{"formula": "monoclinic ordered PtS0.75Se1.25", "sg": "Pm", "case": "isolated sheet, 2L", "xc": "r2SCAN meta-GGA", "remark": "doubtful", "ionization potential [eV]": 5.35}
{"formula": "tetragonal Au1 Na3 O2", "sg": "P42/mnm", "case": "(100) slab, 9.7 Å slab", "xc": "HSE06 hybrid DFT", "ionization potential [eV]": 4.35}
{"formula": "trigonal Mg1 S1 Se3 Zn3", "sg": "P3m1", "case": "(11-20) slab, 9.9 Å slab", "xc": "HSEsol", "ionization potential [eV]": 6.58}
{"formula": "trirutile zinc tantalate", "case": "(001) slab, 13.7 Å slab", "xc": "r2SCAN meta-GGA", "ionization potential [eV]": 7.67}
{"formula": "monoclinic Al1 Ga2 P3", "sg": "C2", "case": "(100) slab, 5.8 Å slab", "xc": "DFT-LDA", "ionization potential [eV]": 5.68}
{"formula": "β-SrCN2", "sg": "R-3m", "case": "(11-20) surface, 5.9 Å film", "xc": "r2SCAN meta-GGA", "ionization potential [eV]": 3.72}
{"formula": "Sr2CoTcO6", "sg": "I4/m", "case": "(100) surface, 8.2 Å film", "xc": "r2SCAN meta-GGA", "remark": "not the ground state", "ionization potential [eV]": 4.74}
{"formula": "NaBGeO4", "sg": "I-4", "case": "(100) surface, 12.1 Å film", "xc": "r2SCAN meta-GGA", "ionization potential [eV]": 6.74}
{"formula": "monoclinic Pb3 S2 Sn2 Te3", "sg": "Cm", "case": "(010) slab, 6.5 Å slab", "xc": "r2SCAN meta-GGA", "ionization potential [eV]": 4.48}
{"formula": "BaCuO2", "sg": "P3121", "case": "(10-10) surface, 6.5 Å film", "xc": "r2SCAN meta-GGA", "ionization potential [eV]": 2.77}
{"formula": "monoclinic Ca1 Rb2 Se4 Zn2", "sg": "C2/m", "case": "(010) slab, 8.2 Å slab", "xc": "HISS", "ionization potential [eV]": 4.94}
{"formula": "monoclinic In1 La2 O6 Sc1", "sg": "P21/c", "case": "(010) slab, 5.7 Å slab", "xc": "HSE06 hybrid DFT", "ionization potential [eV]": 5.81}
{"formula": "BiSbSeTe2", "case": "Sn substituting for Sb in a sheet, 1 in 7", "xc": "HSE12s", "remark": "doubtful", "ionization potential [eV]": 5.27}
{"formula": "TiS", "sg": "I41md", "case": "(110) surface, 11.3 Å film", "xc": "WC", "ionization potential [eV]": 3.03}
{"formula": "trigonal Rb1 S1 Tl1", "sg": "P3m1", "case": "(11-20) slab, 6.4 Å slab", "xc": "HSE06 hybrid DFT", "ionization potential [eV]": 4.23}
{"formula": "ordered GaP0.5As0.5", "case": "slab cut parallel to the (010) plane, ~14 Å thick ({11-20} of the parent hexagonal lattice), outermost As replaced by N", "xc": "PBEsol+D3", "ionization potential [eV]": 4.41}
{"formula": "Be1 P2 Rb4", "case": "slab cut parallel to the (11-20) plane, slab thickness of about 9 Å, surface indexed in the ordered cell", "xc": "HSE06 hybrid DFT", "ionization potential [eV]": 2.73}
{"formula": "rhombohedral C1 Sc2 Se1", "sg": "R3m", "case": "(11-20) slab, 5.6 Å slab", "xc": "DFT (PBEsol)", "ionization potential [eV]": 3.56}
{"formula": "Al1 Ba1 Ga1 Te4", "case": "slab cut parallel to the (100) plane, thickness: approx. 8 Å, indexing: ordered cell, substitution: Se for outermost Te", "xc": "PBEsol+D3", "ionization potential [eV]": 5.42}
{"formula": "trigonal Cl6 Mg1 Rb1 Rh1", "sg": "P312", "case": "(11-20) slab, 12.5 Å slab", "xc": "DFT-LDA", "ionization potential [eV]": 6.65}
{"formula": "monoclinic Ag1 Ba1 La1 S3", "sg": "P21/m", "case": "(010) slab, 4.2 Å slab", "xc": "DFT (PBEsol)", "ionization potential [eV]": 4.29}
{"formula": "InAlN2", "sg": "Pna21", "case": "(010) surface, 6.6 Å film", "xc": "HSEsol", "ionization potential [eV]": 6.23}
{"formula": "Hf1 Pt1 Se6 Sn1", "case": "neutral Hf on the Sn site in a sheet, calculated in a cell of 36 atoms", "xc": "DFT (PBEsol)", "ionization potential [eV]": 5.71}
{"formula": "MgCd2O3", "sg": "Cc", "case": "(010) surface, 15.6 Å film", "xc": "r²SCAN+rVV10", "ionization potential [eV]": 5.82}